Simulation summary

At the HSE06+D3 level, CBrN (#107) (external pressure of 4 GPa) shows a lattice parameter a of 4.680 Å, a c-axis length of 5.555 Å, a ρ of 2.891 g/cc and a mean distance to the closest neighbouring atom of 1.358 Å. In experiments on CBrN (Pmmn) at ambient pressure, the density is 2.005 g/cm³.
According to DFT-PBEsol, TaNbCo4Al2 (#123) has a lattice parameter a of 4.165 Å, a c-axis length of 5.887 Å, a ρ of 9.164 g/cc and a mean distance to the closest neighbouring atom of 2.549 Å.
At the DFT-r2SCAN level, LiRuS3 (R-3) shows a lattice parameter a of 6.261 Å, a c-axis length of 15.27 Å, a ρ of 3.924 g/cc and a mean distance to the closest neighbouring atom of 2.365 Å.
At the DFT-r2SCAN level, V2Bi5O12 (#12) (in the ferromagnetic phase) shows a lattice parameter a of 12.59 Å, a b-axis lattice constant of 5.928 Å, a c-axis length of 7.483 Å, a ρ of 8.324 g/cc, a mean distance to the closest neighbouring atom of 2.103 Å and a β angle of the conventional unit cell of 107.0 deg.
At the DFT-PBEsol level, Fe7Pd9 (#139) (ε_biax = -0.5% in the (110) plane) (remark: not the ground state) shows a lattice parameter a of 7.729 Å, a c-axis length of 7.154 Å, a ρ of 10.48 g/cc, a mean distance to the closest neighbouring atom of 2.589 Å, a distance from palladium to the closest atom in its first coordination shell of 2.569 Å and a longest Pd bond length in the first coordination shell of 2.783 Å.
According to DFT-r2SCAN, Ti10Zn8AlGa (#139) has a lattice parameter a of 3.982 Å, a c-axis length of 38.53 Å, a ρ of 5.972 g/cc and a mean distance to the closest neighbouring atom of 2.765 Å.
At the DFT-r2SCAN level, RuCo3Si8 (#65) (external pressure of 12 GPa) shows a lattice parameter a of 7.439 Å, a b-axis lattice constant of 10.79 Å, a c-axis length of 3.706 Å, a ρ of 5.609 g/cc, a mean distance to the closest neighbouring atom of 2.263 Å and a distance from ruthenium to the closest atom in its first coordination shell of 2.371 Å.
At the r2SCAN+D3(BJ) level, Nb2MoWSe8 (#6) (ε_biax = -1% in the (001) plane) shows a lattice parameter a of 5.802 Å, a b-axis lattice constant of 3.350 Å, a c-axis length of 12.99 Å, a ρ of 7.298 g/cc, a mean distance to the closest neighbouring atom of 2.550 Å and a distance from tungsten to the closest atom in its first coordination shell of 2.530 Å.
According to DFT-r2SCAN, InSe (I4/mmm) (-0.5% biaxial strain in the (001) plane) has a lattice parameter a of 4.153 Å, a c-axis length of 11.54 Å, a ρ of 6.466 g/cc, a mean distance to the closest neighbouring atom of 2.656 Å, a distance from selenium to the closest atom in its first coordination shell of 2.656 Å and a longest Se bond length in the first coordination shell of 3.404 Å. As measured, unstrained InSe (phase not stated) has a density of 5.55 g/cm³.
According to DFT-PBEsol, URhSn5 (P4/mmm) has a lattice parameter a of 4.563 Å, a c-axis length of 7.634 Å, a ρ of 9.764 g/cc and a mean distance to the closest neighbouring atom of 2.885 Å.
At the DFT-HSE06 level, ZrTiGe2O8 (#82) (ε_biax = +1.2% in the (001) plane) shows a lattice parameter a of 4.827 Å, a c-axis length of 10.30 Å, a ρ of 5.707 g/cc, a mean distance to the closest neighbouring atom of 1.828 Å, a distance from zirconium to the closest atom in its first coordination shell of 2.119 Å and a longest Zr bond length in the first coordination shell of 2.266 Å.
According to DFT-PBEsol, Fe2BiSbO8 (#71) has a lattice parameter a of 6.355 Å, a b-axis lattice constant of 6.455 Å, a c-axis length of 6.520 Å, a ρ of 7.082 g/cc and a mean distance to the closest neighbouring atom of 1.927 Å.